compound  space group  case  functional  result
ScAuSi  P-62m  -  vdW-DF2  ΔHf -0.55 eV/atom
NaNbO3  R3c  (11-20) surface, 8.1 Å film  GGA-PBE  EA 4.33 eV
SnGe2O6  C2/c  vanadium atom occupying a Sn lattice site, 1 of 4 replaced  PBE0+D3(BJ)-ATM  calculated energy gap between occupied and unoccupied states 3.778 eV; M_tot per cell 1 μ_B; largest on-site spin moment 0.751 μ_B
Cd2AlCr3S8  R-3m  -  WC  largest on-site spin moment 2.899 μ_B